{"compound": "Ge3Pt", "space_group": "Cmce, orthorhombic", "method": "r²SCAN", "theoretical density [g/cm3]": 9.81, "decomposition energy ΔEd (compound minus competing phases) [meV per atom]": 185, "atomization energy per atom [eV atom⁻¹]": 4.40, "density of states at the Fermi energy [per eV per atom]": 0.34}
{"compound": "H4MnV", "space_group": "I4_1/amd, tetragonal", "method": "r²SCAN", "E_form [eV atom⁻¹]": -0.16}
{"compound": "Ag24Au5", "space_group": "I-43m, cubic", "method": "r²SCAN", "atomic volume [Å3/atom]": 17.7}
{"compound": "Fe3NS2", "space_group": "C2, monoclinic", "method": "r²SCAN", "decomposition energy ΔEd (compound minus competing phases) [meV per atom]": 59, "density of states at the Fermi energy [per eV per atom]": 0.25}